Simulation summary

| formula | space group | functional | electron–hole binding energy of the lowest direct excitonic state [eV] | photon energy of the first optically allowed exciton resonance [eV] | n(589 nm) with excitonic effects |
|---|---|---|---|---|---|
| Mg6ZrO8 | Fm-3m | G0W0+BSE | 1.843 | 5.756 | 1.787 |